Simulation summary

According to optPBE-vdW, ScInTe2 [P-6m2] (4 + 4 superlattice) has a ΔEf of -0.79 eV/atom. According to PBEsol+DMFT, ordered BaTa0.5Nb0.5O3 [Pmma] (2/2 superlattice) has a largest local d moment surviving at long times in the paramagnet of 0.240 μ_B, an instantaneous d-shell moment (maximum over sites) of 1.524 μ_B and a ratio of the quasiparticle effective mass to the band mass of 1.158. At the PBEsol level, ScGaInAlN4 [P1] (2 + 2 superlattice) shows an optical reflectance for 589 nm light of 22.33 %, a n at 589 nm of 2.792, an extinction coefficient κ (λ = 589 nm) of 0.021, a n at 193 nm of 2.161 and an extinction coefficient κ (λ = 193 nm) of 1.798. At the PBEsol level, Y2SeSF2 [P2/c] (2/2 superlattice) shows a volume of 19.8 Å3/atom. According to PBEsol, Ga2SSe2 [I41md] has a ΔEf of -0.57 eV/atom. At the r2SCAN level, Ta2WAl [P4/mmm] shows a density of states within about 0.4 eV of the Fermi energy of 0.521 states/eV per atom. According to PBEsol, InAl2NAsP [Pm] (1/1 superlattice) has an optical reflectance for 589 nm light of 29.16 %, a n at 589 nm of 3.307, an extinction coefficient κ (λ = 589 nm) of 0.353, a n at 193 nm of 1.683 and an extinction coefficient κ (λ = 193 nm) of 2.480. According to HSE06, Ti3Pb [Pm-3n] has a spin polarization ratio near the Fermi energy of -1.79 % and a maximum spin magnetic moment on a single atom of 0.982 μ_B. According to MS-PBEl, WNiRh [Amm2] (1/1 superlattice) has a density of states within about 0.4 eV of the Fermi energy of 0.685 states/eV per atom. According to LDA, ordered Mo0.5W0.5 [P4/mmm] (3/3 superlattice) has a density of states within about 0.4 eV of the Fermi energy of 0.605 states/eV per atom. At the r2SCAN level, CoAu2Ni2 [I4mm] shows a net magnetic moment μ of 0.60 μB/atom. According to HSE06, LaGaSe2 [Pmn21] has an onset energy of strong light absorption (abs. coeff. 10/μm) of 2.428 eV, an optical reflectance for 589 nm light of 34.69 %, a n at 589 nm of 3.866, an extinction coefficient κ (λ = 589 nm) of 0.003, a n at 193 nm of 1.690 and an extinction coefficient κ (λ = 193 nm) of 2.500. According to PBEsol, Mg3Cd3S2Te4 [Cm] has a CBM effective mass of 0.12 mₑ. According to PBEsol, MnIr2Co [P4/mmm] has a lattice constant a of 3.730 Å, a cell parameter along the c axis of 3.577 Å, a ρ of 16.63 g cm⁻³, an avg. NN distance rNN of 2.584 Å and an average distance between Mn and its 12 nearest neighbours of 2.602 Å. At the optB86b-vdW level, VCuIn [P4/nmm] (remark: doubtful: it includes the strain energy of another functional's geometry) shows a ΔEf of 0.05 eV/atom. At the HSE06 level, Sr2MnZnO2SeS [P3m1] (2/2 superlattice) shows a maximum spin magnetic moment on a single atom of 4.448 μ_B and a median energy of optical transitions of 7.820 eV.